DFT results

When the reaction SnH4(g) → SnH3* + H* (dissociative adsorption) at the two atoms of the upper terrace's last dimer (bare Si and bare Si) on clean Si(001)-2×1 with rebonded SB steps (4.73 nm² cell) is calculated with r2SCAN+rVV10 (remark: a structure isn't fully relaxed; the steps were kept buckled, though a level form with spins is lower in some methods; the surface has already gained unpaired spins), the zero-point energy correction to the adsorption energy before reaction is 0.03 eV.
We ran r2SCAN+rVV10 on the reaction Ga(CH3)3(g) → Ga(CH3)2* + CH3* (dissociative adsorption; Ga(CH3)2 goes to the N atom and CH3 to the Ga atom) at two bonded surface atoms (bare Ga and bare N) on bare GaN(10-10) with an in-plane strain of −1.5% (1.28 nm² surface cell) and found that its zero-point energy correction to the adsorption energy before reaction is 0.05 eV and its ΔZPE of reaction (separated reactants → product) is 0.07 eV.